First-principles data

Compound & Symmetry & Case & Method & Remark & Result \\
\hline
CoPdP (100) surface & P4/nmm, No. 129 & 8.9 Å slab & LDA & - & vacuum work function 5.2 eV \\
InAlPSb & Pmm2 & neutral P-on-In antisite (site 2 of 3), 24-atom cell & vdW-DF-C09 & - & net spin magnetic moment per cell 0.001 Bohr magnetons; largest atomic spin magnetic moment 0.000 Bohr magnetons \\
ScW (001) surface & P4/nmm, No. 129 & 15.0 Å slab & r2SCAN & - & specific surface energy 0.8 J m-2 \\
Al$_{3}$PAsSb & C222$_{1}$, No. 20 & - & r2SCAN+D3(BJ) & - & hole eff. mass (directional harmonic avg.) 0.331 mₑ \\
CsSbF$_{4}$ (100) surface & C2, No. 5 & 7.5 Å slab & HSE06 & - & average nearest-neighbour interatomic distance 2.143 Å; extent of the slab's atomic coordinates along the surface normal 6.198 Å; closest atom–atom distance 1.929 Å \\
HfZrTi$_{2}$S$_{8}$ & C2/m, No. 12 & free-standing 2D crystal, 2 monolayers & LDA & - & electron affinity (EA) 6.0 eV \\
IrRh2CoAl4 & R-3m & (11-20) surface, 4.2 Å film & r2SCAN+rVV10 & - & density of electronic states g(E) within roughly 0.2 eV on either side of the Fermi level 0.530 states/eV per atom; degree of spin polarisation around E$_{F}$ -5.14 %; largest atomic spin magnetic moment 1.714 Bohr magnetons \\
Ag$_{5}$Cu$_{2}$ (101) surface & I4/mmm, No. 139 & 11.3 Å slab & EAM (force field) & - & specific surface energy 1.2 J m-2 \\
In$_{2}$GeTe$_{6}$ & C2/c, No. 15 & - & r2SCAN & - & electron effective mass 0.46 mₑ \\
HfSiC$_{2}$ & P$\bar{4}$m2, No. 115 & - & r2SCAN & - & lattice parameter a 3.301 Å; c-axis lattice parameter 4.796 Å \\
Zr5AlPb2 & I4/mcm & - & r2SCAN+rVV10 & - & density of electronic states g(E) within roughly 0.4 eV on either side of the Fermi level 0.882 states/eV per atom \\
CaV$_{2}$O$_{6}$ & C2/m, No. 12 & carbon substituting for oxygen (C$_{O}$) (site 3 of 3), on 1 of 18 sublattice sites & AM05 & doubtful: it includes the strain energy of another functional's geometry & energy of substitution 8.6 eV \\